Simulation summary

## TaV₂N₃ (space group #123)
PBEsol results
bulk elastic modulus: 288 GPa